Simulation summary

clean Cu(111), reaction Ru(tmm)(CO)3 → Ru(CO)3* + tmm* (Ru(tmm)(CO)3 = tricarbonyl(trimethylenemethane)ruthenium) at a full inhibitor layer of butanoic acid (bound by nPrCOOH → C4H7O2* + ½ H2; 6.1 per nm²), less one molecule per cell,, 1.48 nm² cell, gas at 10 Pa | transition-state theory on r²SCAN+rVV10 (remark: not checked against measurements; an unconfirmed saddle; the inhibitors move aside, over an unknown barrier; with estimated vibrations) | Arrhenius activation energy of the reaction from the adsorbed state at 250 °C 1.98 eV | lg(A/s⁻¹) for the forward reaction of the adsorbed reactant, T = 250 °C 13.3 | base-10 logarithm of the unimolecular rate constant from the adsorbed state in s⁻¹ at 250 °C -5.8 | log10 of the backward rate constant (s⁻¹) at 250 °C 5.7 | log10 of the forward turnover frequency in s⁻¹ at 250 °C, neglecting the reverse reaction -15.5
amorphous SiO2 with 4.1 OH per nm², reaction [C7H5O2]* + MoO2Cl2 → Cl* + [C7H5O2]MoO2Cl at a full inhibitor layer of benzoic acid (bound by PhCOOH + OH* → C7H5O2* + H2O; 3.4 per nm²), 1.45 nm² cell, gas at 10 Pa | transition-state theory on optB88-vdW//r²SCAN+rVV10 (remark: not checked against measurements; a higher saddle may lie on the way; from a constrained structure, not a true saddle; one patch of a glass that a learned potential made; the slab has a lower form; with estimated vibrations) | Arrhenius activation energy of the reaction from the adsorbed state at 400 °C 1.60 eV
2×1 reconstruction of Si(100) with one NH₂ and one H coadsorbed on each dimer and NH₂ at the same end of every dimer in a row, reaction MoOCl4 → MoCl4* + O*, 1.18 nm² cell, gas at 10 Pa | transition-state theory on HSE06-D3(BJ)//r²SCAN+rVV10 (remark: r2SCAN+rVV10 missed its lab check on sticking probabilities; an electron probably moves on adsorption; with estimated vibrations) | Arrhenius activation energy of the reaction from the adsorbed state at 250 °C 0.86 eV | base-10 logarithm of the unimolecular rate constant from the adsorbed state in s⁻¹ at 250 °C 5.6
clean NiAl(110), reaction [C4H9S]* + Hf(NMe2)4 → NMe2* + [C4H9S]Hf(NMe2)3 (Hf(NMe2)4 = tetrakis(dimethylamido)hafnium) at a full inhibitor layer of butanethiol (bound by BuSH → C4H9S* + ½ H2; 6.5 per nm²), less one molecule per cell,, 0.92 nm² cell, gas at 10 Pa | transition-state theory on rev-vdW-DF2//r²SCAN+rVV10 (remark: not checked against measurements; a lower path may exist; a surface atom is drawn up, over an unknown barrier; an inhibitor lifts off the surface, over an unknown barrier; from a constrained structure, not a true saddle; the reference layer relaxed to a lower form; with estimated vibrations) | Arrhenius activation energy of the reaction from the adsorbed state at 250 °C 2.99 eV | base-10 logarithm of the unimolecular rate constant from the adsorbed state in s⁻¹ at 250 °C -20.2 | log10 of the reactive sticking coefficient at 250 °C -33.3
amorphous HfO2 with 6.7 OH per nm², reaction C2H5* + H2O → C2H6O + H* at a full inhibitor layer of iodoethane (bound by EtI → C2H5* + I*; 1.7 per nm²), 1.19 nm² cell, gas at 10 Pa | transition-state theory on optB88-vdW//r²SCAN+rVV10 (remark: r2SCAN+rVV10 missed its lab check on layers' densities and losses; one patch of a glass that a learned potential made) | Arrhenius activation energy of the reaction from the adsorbed state at 250 °C 1.73 eV | base-10 logarithm of the unimolecular rate constant from the adsorbed state in s⁻¹ at 250 °C -4.2 | log10 of the backward rate constant (s⁻¹) at 250 °C -3.7 | log10 of the reactive sticking coefficient at 250 °C -14.4
clean TiN(100), reaction [C6H5N]H* + ZnEt2 → [C6H5N]ZnEt* + C2H6 (ZnEt2 = diethylzinc) at a full inhibitor layer of aniline (bound by aniline → C6H6N* + ½ H2; 4.5 per nm²), less one molecule per cell,, 1.78 nm² cell, gas at 10 Pa | transition-state theory on rev-vdW-DF2//r²SCAN+rVV10 (remark: not checked against measurements; its electronic state is in doubt; with estimated vibrations) | Arrhenius activation energy of the reaction from the adsorbed state at 250 °C 1.66 eV | base-10 logarithm of the unimolecular rate constant from the adsorbed state in s⁻¹ at 250 °C -2.7 | log10 of the backward rate constant (s⁻¹) at 250 °C -10.1 | Arrhenius activation energy for desorption of the gaseous product at 250 °C 0.19 eV | log10[k_des(product) (s⁻¹)] at 250 °C 11.5
clean W(110), reaction MoF6 → MoF5* + F* at a full inhibitor layer of aniline (bound by aniline → C6H6N* + ½ H2; 2.7 per nm²), less one molecule per cell,, 1.48 nm² cell, gas at 10 Pa | transition-state theory on rev-vdW-DF2//r²SCAN+rVV10 (remark: not checked against measurements; an unconfirmed saddle; with estimated vibrations) | Arrhenius activation energy of the reaction from the adsorbed state at 400 °C 0.16 eV | base-10 logarithm of the unimolecular rate constant from the adsorbed state in s⁻¹ at 400 °C 12.0 | log10 of the backward rate constant (s⁻¹) at 400 °C 11.0 | log10 of the forward turnover frequency in s⁻¹ at 400 °C, neglecting the reverse reaction 4.1
Ru(0001), with a full layer of H in fcc hollows, reaction Hf(NMe2)4 → C8H23HfN4* + H* (by C-H scission; Hf(NMe2)4 = tetrakis(dimethylamido)hafnium), 1.01 nm² cell, gas at 10 Pa | transition-state theory on optB88-vdW//r²SCAN+rVV10 (remark: r2SCAN+rVV10 missed its lab check on sticking probabilities; another reaction may be faster; from a constrained structure, not a true saddle; with estimated vibrations) | Arrhenius activation energy of the reaction from the adsorbed state at 250 °C 1.11 eV | base-10 logarithm of the unimolecular rate constant from the adsorbed state in s⁻¹ at 250 °C 3.2 | log10 of the backward rate constant (s⁻¹) at 250 °C 11.7 | log10 of the reactive sticking coefficient at 250 °C -6.5
amorphous Ta₂O₅ surface bearing 4.7 OH groups per nm², reaction O-H* + MoCl5 → O-MoCl4* + HCl at a full inhibitor layer of ethanol (bound by EtOH + OH* → C2H5O* + H2O; 4.7 per nm²), less one molecule per cell,, 1.27 nm² cell, gas at 10 Pa | transition-state theory on rev-vdW-DF2//r²SCAN+rVV10 (remark: not checked against measurements; a surface atom is drawn up, over an unknown barrier; from a constrained structure, not a true saddle; one patch of a glass that a learned potential made; the inhibitors move aside, over an unknown barrier; the slab has a lower form; the top may be a constrained point on the way into the layer; with estimated vibrations) | Arrhenius activation energy of the reaction from the adsorbed state at 400 °C 0.96 eV | log10 of the backward rate constant (s⁻¹) at 400 °C 5.6 | log10 of the reactive sticking coefficient at 400 °C -3.7
non-crystalline RuO₂ skin on Ru(0001) carrying 3.8 OH groups per nm² (native oxide of ruthenium, modelled), reaction Ru(EtCp)2 → C14H17Ru* + H* (by C-H scission, and then H2O leaves to the gas; Ru(EtCp)2 = bis(ethylcyclopentadienyl)ruthenium) at a full inhibitor layer of pyridine (bound by pyridine → pyridine*; 1.9 per nm²), less one molecule per cell,, 1.57 nm² cell, gas at 10 Pa | transition-state theory on r²SCAN+rVV10 (remark: not checked against measurements; a higher saddle may lie on the way; an unconfirmed saddle; one patch of a glass that a learned potential made; with estimated vibrations) | Arrhenius activation energy of the reaction from the adsorbed state at 250 °C 1.09 eV | lg(A/s⁻¹) for the forward reaction of the adsorbed reactant, T = 250 °C 13.5 | base-10 logarithm of the unimolecular rate constant from the adsorbed state in s⁻¹ at 250 °C 3.1 | log10 of the backward rate constant (s⁻¹) at 250 °C 7.9 | log10 of the reactive sticking coefficient at 250 °C -6.6
amorphous TiO2 with 4.1 OH per nm², carrying the product of O-H* + Ru(acac)3 → O-Ru(acac)2* + Hacac, reaction Ru(acac)2* + H2 → RuH(acac)* + Hacac, 1.46 nm² cell, gas at 10 Pa | transition-state theory on r²SCAN+rVV10 (remark: not checked against measurements; one patch of a glass that a learned potential made; the precursor's own reaction is doubtful; the saddle covers only part of the step) | Arrhenius activation energy of the reaction from the adsorbed state at 250 °C 1.47 eV | lg(A/s⁻¹) for the forward reaction of the adsorbed reactant, T = 250 °C 12.4 | base-10 logarithm of the unimolecular rate constant from the adsorbed state in s⁻¹ at 250 °C -1.8 | log10 of the backward rate constant (s⁻¹) at 250 °C 9.2 | log10 of the reactive sticking coefficient at 250 °C -15.3
bare C54 TiSi₂(001) surface, reaction MoCl5 → MoCl4* + Cl* at a full inhibitor layer of bis(dimethylamino)dimethylsilane (bound by SiMe2(NMe2)2 → SiC4H12N* + C2H6N*; 1.3 per nm²), 1.57 nm² cell, gas at 10 Pa | transition-state theory on optB88-vdW//r²SCAN+rVV10 (remark: not checked against measurements; from a constrained structure, not a true saddle; the inhibitors move aside, over an unknown barrier; the slab has a lower form; with estimated vibrations) | Arrhenius activation energy of the reaction from the adsorbed state at 400 °C 0.25 eV | base-10 logarithm of the unimolecular rate constant from the adsorbed state in s⁻¹ at 400 °C 11.3 | log10 of the forward turnover frequency in s⁻¹ at 400 °C, neglecting the reverse reaction 4.1
amorphous Si₃N₄ with 4.3×10¹⁴ cm⁻² NH₂ and 4.3×10¹⁴ cm⁻² NH, reaction N-H* + HfCl4 → N-HfCl3* + HCl at a full inhibitor layer of pinacolborane (bound by HBpin + H* → BC6H12O2* + H2; 1.7 per nm²), 1.16 nm² cell, gas at 10 Pa | transition-state theory on ωB97M-V//r²SCAN+rVV10 (remark: not checked against measurements; an unconfirmed saddle; its edge-sharing tetrahedra may be unusually reactive; one patch of a glass that a learned potential made; the slab has a lower form; with estimated vibrations) | Arrhenius activation energy of the reaction from the adsorbed state at 250 °C 1.48 eV | base-10 logarithm of the unimolecular rate constant from the adsorbed state in s⁻¹ at 250 °C -1.2 | log10 of the backward rate constant (s⁻¹) at 250 °C 9.3 | log10 of the reactive sticking coefficient at 250 °C -0.7
clean Mo(110), reaction [C6H12BO2]* + MoO2Cl2 → Cl* + [C6H12BO2]MoO2Cl* at a full inhibitor layer of pinacolborane (bound by HBpin → BC6H12O2* + ½ H2; 2.6 per nm²), 1.54 nm² cell, gas at 10 Pa | transition-state theory on optB88-vdW//r²SCAN+rVV10 (remark: not checked against measurements; from a constrained structure, not a true saddle; its electronic state is in doubt; the adsorbed precursor is ionized, so this holds only at about one per cell; the top may be a constrained point on the way into the layer; with estimated vibrations) | Arrhenius activation energy of the reaction from the adsorbed state at 400 °C 1.42 eV | base-10 logarithm of the unimolecular rate constant from the adsorbed state in s⁻¹ at 400 °C 1.6
θ-TaN(0001) with a complete NH layer occupying the sites of the next N layer, reaction N-H* + MoO2Cl2 → N-MoOCl2(OH)*, 0.89 nm² cell, gas at 10 Pa | transition-state theory on r²SCAN+rVV10 (remark: this method missed its lab check on sticking probabilities; crowded by its periodic images; the adsorbed molecule is an ion) | Arrhenius activation energy of the reaction from the adsorbed state at 250 °C 0.91 eV | lg(A/s⁻¹) for the forward reaction of the adsorbed reactant, T = 250 °C 12.0 | base-10 logarithm of the unimolecular rate constant from the adsorbed state in s⁻¹ at 250 °C 3.2 | log10 of the forward turnover frequency in s⁻¹ at 250 °C, neglecting the reverse reaction -0.1
GaN(0001) fully covered by OH and H₂O in a 3:1 ratio, one per top Ga site, reaction Ru(tmm)(CO)3 → Ru(tmm)(CO)2* + CO (Ru(tmm)(CO)3 = tricarbonyl(trimethylenemethane)ruthenium), 1.05 nm² cell, gas at 10 Pa | transition-state theory on ωB97M-V//r²SCAN+rVV10 (remark: r2SCAN+rVV10 missed its lab check on sticking probabilities; the polar slab has an unscreened field; the slab has a lower form) | Arrhenius activation energy of the reaction from the adsorbed state at 250 °C 1.56 eV | base-10 logarithm of the unimolecular rate constant from the adsorbed state in s⁻¹ at 250 °C -1.9 | log10 of the backward rate constant (s⁻¹) at 250 °C 7.5 | log10 of the reactive sticking coefficient at 250 °C -14.9
amorphous Si2N2O with 1.7 NH2, 3.4 OH and 3.4 NH per nm², reaction Ru(dmbd)(CO)3 → Ru(dmbd)(CO)2* + CO (Ru(dmbd)(CO)3 = tricarbonyl(2,3-dimethylbutadiene)ruthenium), 1.18 nm² cell, gas at 10 Pa | transition-state theory on HSE06-D3(BJ)//r²SCAN+rVV10 (remark: r2SCAN+rVV10 missed its lab check on sticking probabilities; its edge-sharing tetrahedra may be unusually reactive; one patch of a glass that a learned potential made; the slab has a lower form) | Arrhenius activation energy of the reaction from the adsorbed state at 250 °C 1.78 eV | base-10 logarithm of the unimolecular rate constant from the adsorbed state in s⁻¹ at 250 °C -3.9 | log10 of the backward rate constant (s⁻¹) at 250 °C 9.0 | log10 of the reactive sticking coefficient at 250 °C -15.2
Cu₂O(100) bearing 5.6 bridging OH per nm², as a model of copper's native oxide, with the product of WCl₅ reacting at O-H* to give O-WCl₄* and HCl, reaction WCl4* + H2 → WHCl3* + HCl, 1.43 nm² cell, gas at 10 Pa | transition-state theory on r²SCAN+rVV10 (remark: not checked against measurements) | Arrhenius activation energy of the reaction from the adsorbed state at 250 °C 1.03 eV | lg(A/s⁻¹) for the forward reaction of the adsorbed reactant, T = 250 °C 13.1 | base-10 logarithm of the unimolecular rate constant from the adsorbed state in s⁻¹ at 250 °C 3.2 | log10 of the backward rate constant (s⁻¹) at 250 °C 11.9 | Arrhenius activation energy for desorption of the gaseous product at 250 °C 0.39 eV | log10 A (s⁻¹) for desorption of the gaseous product at 250 °C 14.9
amorphous WO3 with 4.1 OH per nm² (a model of tungsten's native oxide), carrying the product of O-H* + Ru(acac)3 → O-Ru(acac)2* + Hacac, reaction Ru(acac)2* + H2 → RuH(acac)* + Hacac, 1.46 nm² cell, gas at 10 Pa | transition-state theory on rev-vdW-DF2//r²SCAN+rVV10 (remark: not checked against measurements; an approximate top, which may be no true saddle; an unconfirmed saddle; one patch of a glass that a learned potential made; the precursor's own reaction is doubtful; with estimated vibrations) | Arrhenius activation energy of the reaction from the adsorbed state at 250 °C 1.48 eV | base-10 logarithm of the unimolecular rate constant from the adsorbed state in s⁻¹ at 250 °C -2.8 | log10 of the backward rate constant (s⁻¹) at 250 °C 8.4 | log10 of the reactive sticking coefficient at 250 °C -16.2
bare CoSi2(111), ending in a Si-Co-Si trilayer, reaction aniline → NHPh* + H* (by N-H scission), 1.10 nm² cell, gas at 10 Pa | transition-state theory on rev-vdW-DF2//r²SCAN+rVV10 (remark: this method missed its lab check on sticking probabilities; with estimated vibrations) | Arrhenius activation energy of the reaction from the adsorbed state at 250 °C 0.72 eV | base-10 logarithm of the unimolecular rate constant from the adsorbed state in s⁻¹ at 250 °C 6.3 | log10 of the backward rate constant (s⁻¹) at 250 °C 2.1 | log10 of the reactive sticking coefficient at 250 °C -2.8